## Ba₂TiSnO₆ (space group Fm-3m)
GGA-PBEsol results
energy of mixing from BaTiO3 and BaSnO3 in the Pm-3m structure: -9.563 meV/atom

## NaBiSO (space group I4₁md)
r²SCAN results
mean electron effective mass: 0.37 electron masses

## Li₆VBr₇Cl (space group I4mm)
r²SCAN results
volume: 21.2 Å³ per atom

## BaTl₂ (space group P6₃/mmc), (10-11) slab, thickness t = 8.0 Å
GGA-PBEsol results
work function: 3.19 eV

## Hf3ZrO8 (space group I-42m)
GGA-PBE results
remark: doubtful
mean distance from Hf to its 4 nearest neighbours: 2.063 Å

## VGeSi (space group F222), (110) slab, thickness t = 8.2 Å
GGA-PBE results
surface energy: 1.88 J/m²

## Hf2TiVO8 (space group P2/m), neutral Hf vacancy, 24-atom cell
GGA-PBE results
mean outward shift of the defect site's first shell of neighbours: 0.150 Å
largest shift of a host atom: 0.229 Å

## ReSSe (space group P-3m1), two-dimensional crystal, 1-layer
PBE+D3(BJ) results
density of states within about 0.2 eV of the Fermi level: 0.553 states/eV per atom

## Ti₄Si₃Ge (space group Fmmm), neutral silicon monovacancy (V_Si) (next to 4 Si and 8 Ti), 32-atom cell, chemical potentials of the pure elements
LAK results
remark: doubtful: it includes the strain energy of another functional's geometry
formation energy: 1.98 eV

## CdZnSe₂ (space group P3m1), (11-20) slab, thickness t = 4.1 Å
r²SCAN results
surface energy: 0.28 J/m²

## RuPd₂NiGe₂ (space group P-4m2), (001) slab, thickness t = 6.5 Å
LDA results
remark: doubtful: it includes the strain energy of another functional's geometry
surface energy: 1.56 J/m²

## tetradymite-type Sb₂SeTe₂, substitutional titanium on the antimony site (Ti_Sb), 7.14% Ti doping
LDA results
remark: doubtful: the moment doesn't fit the electron count, so bands are partly filled on this k-mesh
net spin moment of the cell: 0.750 μB
largest spin moment on one atom: 0.683 μB